| Formula | System | Theory | Remark | Co 2p3/2 binding energy (referenced to the Fermi level, calibrated to one measured line) [eV] |
|---|---|---|---|---|
| bare Co(0001) | surface Co atom (bonded to 9 Co, and to Si of the adsorbate; 0.1 Å below the adsorbate-free surface's top heavy atom; one of 3 alike) beside reacted SiBr4 (split into BrSi (on Co) and 3 × Br (on Co)), coverage 1.19 per nm² | r2SCAN ΔSCF on r2SCAN+rVV10 geometries | its lab check passed, but had no case like this; its calibration, in a metal, may not carry over; other products may be lower; about the mean of a spin-split line | 778.42 |